First-principles data

According to r2SCAN meta-GGA, Sr<sub>2</sub>Pt<sub>2</sub>Zn<sub>15</sub> (R-3m) has an ε<sub>1</sub> at 633 nm of -13 and an imaginary part of the dielectric function at 633 nm of 17.
According to r2SCAN meta-GGA, RhPd2Ga3 (P4/mmm) has an ε<sub>1</sub> at 633 nm of -5.8 and an imaginary part of the dielectric function at 633 nm of 11.